orthorhombic CuAlSeTe (I2_12_12_1)
functional: DFT-r2SCAN
E_f: -0.57 eV/atom

rhombohedral Mo3Si5C8 (R3m)
functional: MACE-MPA-0 (machine-learned potential)
E_f: 0.03 eV/atom